When a shorted metal-ferroelectric-metal structure of Pca2_1 Hf0.5Zr0.5O2(001) with Re(0001) as top and bottom electrodes (8 cation planes thick, ordered alloy, hcp Re strained to fit the film, abrupt single-domain model, polarization counted from cubic fluorite, at the interface that the polarization points away from) is calculated with r2SCAN+rVV10 (remark: not checked against measurements; the electrode is strained by up to 5.5%), the number of contacts per unit area between film O and electrode Re atoms is 22.7 per nm², the min. contact length (film O to electrode Re) is 2.07 Å, the mean interfacial bond length between film O and electrode Re is 2.16 Å, the number of contacts per unit area between film Hf and electrode Re atoms is 15.1 per nm², the min. contact length (film Hf to electrode Re) is 3.01 Å and the mean interfacial bond length between film Hf and electrode Re is 3.35 Å.